Relaxed structures from a DFT study of CH2CF2 adsorbed on Ir(100)

They can include metastable forms and reference structures, such as a clean host or a free molecule. Learned potentials proposed many of the starting structures, and made any amorphous part.

A slab (C2F2H2Ir80), relaxed in rev-vdW-DF2 with the first 48 atoms held:
86
Lattice="10.9144 0 0 0 10.9144 0 0 0 22.5" pbc="T T F"
Ir 0 0 6
Ir 2.729 0 6
Ir 5.457 0 6
Ir 8.186 0 6
Ir 0 2.729 6
Ir 2.729 2.729 6
Ir 5.457 2.729 6
Ir 8.186 2.729 6
Ir 0 5.457 6
Ir 2.729 5.457 6
Ir 5.457 5.457 6
Ir 8.186 5.457 6
Ir 0 8.186 6
Ir 2.729 8.186 6
Ir 5.457 8.186 6
Ir 8.186 8.186 6
Ir 1.364 1.364 7.929
Ir 4.093 1.364 7.929
Ir 6.822 1.364 7.929
Ir 9.55 1.364 7.929
Ir 1.364 4.093 7.929
Ir 4.093 4.093 7.929
Ir 6.822 4.093 7.929
Ir 9.55 4.093 7.929
Ir 1.364 6.822 7.929
Ir 4.093 6.822 7.929
Ir 6.822 6.822 7.929
Ir 9.55 6.822 7.929
Ir 1.364 9.55 7.929
Ir 4.093 9.55 7.929
Ir 6.822 9.55 7.929
Ir 9.55 9.55 7.929
Ir 0 0 9.859
Ir 2.729 0 9.859
Ir 5.457 0 9.859
Ir 8.186 0 9.859
Ir 0 2.729 9.859
Ir 2.729 2.729 9.859
Ir 5.457 2.729 9.859
Ir 8.186 2.729 9.859
Ir 0 5.457 9.859
Ir 2.729 5.457 9.859
Ir 5.457 5.457 9.859
Ir 8.186 5.457 9.859
Ir 0 8.186 9.859
Ir 2.729 8.186 9.859
Ir 5.457 8.186 9.859
Ir 8.186 8.186 9.859
Ir 1.368 1.365 11.813
Ir 4.093 1.363 11.815
Ir 6.818 1.365 11.813
Ir 9.549 1.364 11.813
Ir 1.361 4.099 11.834
Ir 4.093 4.094 11.821
Ir 6.823 4.094 11.829
Ir 9.55 4.091 11.831
Ir 1.361 6.816 11.834
Ir 4.093 6.82 11.821
Ir 6.823 6.82 11.829
Ir 9.55 6.823 11.831
Ir 1.368 9.549 11.813
Ir 6.818 9.549 11.813
Ir 4.092 9.552 11.815
Ir 9.549 9.55 11.813
Ir 0 0 13.635
Ir 2.727 0 13.638
Ir 5.458 0 13.638
Ir 8.184 0 13.635
Ir 0.005 2.708 13.632
Ir 2.731 2.726 13.639
Ir 5.454 2.724 13.638
Ir 8.183 2.706 13.637
Ir 2.741 5.457 13.647
Ir 5.454 5.457 13.646
Ir 0.005 8.207 13.632
Ir 2.731 8.188 13.639
Ir 5.454 8.19 13.638
Ir 8.183 8.209 13.637
Ir 8.199 5.457 13.706
Ir 10.899 5.457 13.702
C 8.771 5.463 15.731
C 10.274 5.459 15.737
H 10.668 4.551 16.212
H 10.672 6.366 16.211
F 8.244 4.368 16.386
F 8.249 6.565 16.378

A slab (C2F2H2Ir80), relaxed in rev-vdW-DF2 with the first 48 atoms held:
86
Lattice="10.9144 0 0 0 10.9144 0 0 0 22.5" pbc="T T F"
Ir 0 0 6
Ir 2.729 0 6
Ir 5.457 0 6
Ir 8.186 0 6
Ir 0 2.729 6
Ir 2.729 2.729 6
Ir 5.457 2.729 6
Ir 8.186 2.729 6
Ir 0 5.457 6
Ir 2.729 5.457 6
Ir 5.457 5.457 6
Ir 8.186 5.457 6
Ir 0 8.186 6
Ir 2.729 8.186 6
Ir 5.457 8.186 6
Ir 8.186 8.186 6
Ir 1.364 1.364 7.929
Ir 4.093 1.364 7.929
Ir 6.822 1.364 7.929
Ir 9.55 1.364 7.929
Ir 1.364 4.093 7.929
Ir 4.093 4.093 7.929
Ir 6.822 4.093 7.929
Ir 9.55 4.093 7.929
Ir 1.364 6.822 7.929
Ir 4.093 6.822 7.929
Ir 6.822 6.822 7.929
Ir 9.55 6.822 7.929
Ir 1.364 9.55 7.929
Ir 4.093 9.55 7.929
Ir 6.822 9.55 7.929
Ir 9.55 9.55 7.929
Ir 0 0 9.859
Ir 2.729 0 9.859
Ir 5.457 0 9.859
Ir 8.186 0 9.859
Ir 0 2.729 9.859
Ir 2.729 2.729 9.859
Ir 5.457 2.729 9.859
Ir 8.186 2.729 9.859
Ir 0 5.457 9.859
Ir 2.729 5.457 9.859
Ir 5.457 5.457 9.859
Ir 8.186 5.457 9.859
Ir 0 8.186 9.859
Ir 2.729 8.186 9.859
Ir 5.457 8.186 9.859
Ir 8.186 8.186 9.859
Ir 1.365 1.364 11.821
Ir 4.092 1.364 11.821
Ir 6.823 1.364 11.815
Ir 9.548 1.364 11.815
Ir 1.366 4.094 11.829
Ir 4.091 4.094 11.829
Ir 6.82 4.09 11.814
Ir 9.551 4.09 11.814
Ir 1.363 6.822 11.831
Ir 4.095 6.822 11.831
Ir 6.822 6.82 11.812
Ir 9.55 6.82 11.812
Ir 1.37 9.547 11.834
Ir 4.087 9.547 11.834
Ir 6.82 9.554 11.813
Ir 9.551 9.554 11.813
Ir 2.729 0.012 13.647
Ir 5.46 0.003 13.639
Ir 10.912 0.003 13.639
Ir 2.729 2.725 13.646
Ir 5.461 2.725 13.638
Ir 8.186 2.73 13.638
Ir 10.91 2.725 13.638
Ir 5.48 5.454 13.637
Ir 8.186 5.455 13.635
Ir 10.892 5.454 13.637
Ir 5.478 8.191 13.632
Ir 8.186 8.186 13.635
Ir 10.894 8.191 13.632
Ir 8.186 10.913 13.638
Ir 2.729 5.471 13.706
Ir 2.729 8.17 13.702
C 2.729 6.042 15.73
C 2.729 7.545 15.738
H 1.82 7.942 16.211
H 3.636 7.942 16.211
F 1.63 5.517 16.381
F 3.827 5.517 16.381

A slab (C2F2H2Ir80), relaxed in rev-vdW-DF2 with the first 48 atoms held:
86
Lattice="10.9144 0 0 0 10.9144 0 0 0 22.5" pbc="T T F"
Ir 0 0 6
Ir 2.729 0 6
Ir 5.457 0 6
Ir 8.186 0 6
Ir 0 2.729 6
Ir 2.729 2.729 6
Ir 5.457 2.729 6
Ir 8.186 2.729 6
Ir 0 5.457 6
Ir 2.729 5.457 6
Ir 5.457 5.457 6
Ir 8.186 5.457 6
Ir 0 8.186 6
Ir 2.729 8.186 6
Ir 5.457 8.186 6
Ir 8.186 8.186 6
Ir 1.364 1.364 7.929
Ir 4.093 1.364 7.929
Ir 6.822 1.364 7.929
Ir 9.55 1.364 7.929
Ir 1.364 4.093 7.929
Ir 4.093 4.093 7.929
Ir 6.822 4.093 7.929
Ir 9.55 4.093 7.929
Ir 1.364 6.822 7.929
Ir 4.093 6.822 7.929
Ir 6.822 6.822 7.929
Ir 9.55 6.822 7.929
Ir 1.364 9.55 7.929
Ir 4.093 9.55 7.929
Ir 6.822 9.55 7.929
Ir 9.55 9.55 7.929
Ir 0 0 9.859
Ir 2.729 0 9.859
Ir 5.457 0 9.859
Ir 8.186 0 9.859
Ir 0 2.729 9.859
Ir 2.729 2.729 9.859
Ir 5.457 2.729 9.859
Ir 8.186 2.729 9.859
Ir 0 5.457 9.859
Ir 2.729 5.457 9.859
Ir 5.457 5.457 9.859
Ir 8.186 5.457 9.859
Ir 0 8.186 9.859
Ir 2.729 8.186 9.859
Ir 5.457 8.186 9.859
Ir 8.186 8.186 9.859
Ir 1.365 1.363 11.815
Ir 4.089 1.365 11.813
Ir 6.823 1.364 11.812
Ir 9.553 1.365 11.814
Ir 1.364 4.094 11.821
Ir 4.096 4.099 11.834
Ir 6.822 4.091 11.831
Ir 9.549 4.094 11.829
Ir 1.364 6.82 11.821
Ir 4.096 6.816 11.834
Ir 6.821 6.823 11.831
Ir 9.549 6.82 11.829
Ir 4.089 9.549 11.813
Ir 9.553 9.549 11.814
Ir 1.365 9.552 11.815
Ir 6.823 9.55 11.813
Ir 2.73 0 13.638
Ir 5.457 0.001 13.635
Ir 8.188 0 13.635
Ir 10.913 0 13.639
Ir 0.004 2.725 13.638
Ir 2.727 2.726 13.639
Ir 5.453 2.708 13.631
Ir 8.189 2.706 13.638
Ir 0.003 5.457 13.646
Ir 2.716 5.457 13.647
Ir 0.004 8.19 13.638
Ir 2.726 8.188 13.639
Ir 5.452 8.207 13.632
Ir 8.189 8.207 13.637
Ir 5.472 5.457 13.703
Ir 8.172 5.457 13.706
C 6.097 5.456 15.738
C 7.6 5.451 15.731
H 5.697 4.55 16.212
H 5.704 6.366 16.21
F 8.12 4.347 16.378
F 8.127 6.544 16.387

A slab (C2F2H2Ir80), relaxed in rev-vdW-DF2 with the first 48 atoms held:
86
Lattice="10.9144 0 0 0 10.9144 0 0 0 22.5" pbc="T T F"
Ir 0 0 6
Ir 2.729 0 6
Ir 5.457 0 6
Ir 8.186 0 6
Ir 0 2.729 6
Ir 2.729 2.729 6
Ir 5.457 2.729 6
Ir 8.186 2.729 6
Ir 0 5.457 6
Ir 2.729 5.457 6
Ir 5.457 5.457 6
Ir 8.186 5.457 6
Ir 0 8.186 6
Ir 2.729 8.186 6
Ir 5.457 8.186 6
Ir 8.186 8.186 6
Ir 1.364 1.364 7.929
Ir 4.093 1.364 7.929
Ir 6.822 1.364 7.929
Ir 9.55 1.364 7.929
Ir 1.364 4.093 7.929
Ir 4.093 4.093 7.929
Ir 6.822 4.093 7.929
Ir 9.55 4.093 7.929
Ir 1.364 6.822 7.929
Ir 4.093 6.822 7.929
Ir 6.822 6.822 7.929
Ir 9.55 6.822 7.929
Ir 1.364 9.55 7.929
Ir 4.093 9.55 7.929
Ir 6.822 9.55 7.929
Ir 9.55 9.55 7.929
Ir 0 0 9.859
Ir 2.729 0 9.859
Ir 5.457 0 9.859
Ir 8.186 0 9.859
Ir 0 2.729 9.859
Ir 2.729 2.729 9.859
Ir 5.457 2.729 9.859
Ir 8.186 2.729 9.859
Ir 0 5.457 9.859
Ir 2.729 5.457 9.859
Ir 5.457 5.457 9.859
Ir 8.186 5.457 9.859
Ir 0 8.186 9.859
Ir 2.729 8.186 9.859
Ir 5.457 8.186 9.859
Ir 8.186 8.186 9.859
Ir 1.364 1.366 11.813
Ir 4.091 1.364 11.831
Ir 6.823 1.365 11.831
Ir 9.55 1.366 11.813
Ir 1.365 4.096 11.813
Ir 4.094 4.092 11.829
Ir 6.82 4.092 11.829
Ir 9.549 4.096 11.813
Ir 1.363 6.822 11.815
Ir 4.094 6.822 11.821
Ir 6.82 6.821 11.821
Ir 9.552 6.822 11.815
Ir 1.365 9.547 11.813
Ir 9.549 9.547 11.813
Ir 4.099 9.554 11.834
Ir 6.816 9.554 11.834
Ir 0 0 13.635
Ir 0 2.731 13.635
Ir 2.706 2.732 13.637
Ir 8.208 2.732 13.637
Ir 0 5.456 13.638
Ir 2.724 5.461 13.638
Ir 5.457 5.46 13.646
Ir 8.19 5.461 13.638
Ir 0 8.187 13.638
Ir 2.726 8.183 13.639
Ir 5.457 8.174 13.647
Ir 8.188 8.183 13.639
Ir 2.708 10.91 13.632
Ir 8.207 10.91 13.632
Ir 5.457 0.015 13.702
Ir 5.457 2.715 13.706
C 5.462 0.64 15.737
C 5.453 2.142 15.731
H 4.559 0.236 16.215
H 6.374 0.249 16.207
F 4.348 2.659 16.379
F 6.545 2.674 16.386
